Q: What does r2SCAN meta-GGA give for Li2YMn2Zr2N6H [Cm, No. 8]?
A: The density is 5.01 g/cm³, the energy above competing phases is 115 meV/atom and the cohesive energy is 5.16 eV/atom.